compound; system; theory; remark; result
a-Si4O5N2; one CO molecule, most stable site in a single supercell, center 2.68 Å from the nearest unperturbed host atom, shortest guest–host distance d(C–O) = 2.64 Å; r2SCAN on r2SCAN+rVV10 geometries; "not checked against measurements; a learned potential made the glass; for the intact gas, which may also react with the glass"; solution energy (from the free gas, negative if bound) 0.11 eV
a 5-atom Ni cluster on monolayer h-BN; unreacted with the surface; r2SCAN+rVV10; this method missed its lab check; energy of the heaped or upright form less the flat-lying form -1.59 eV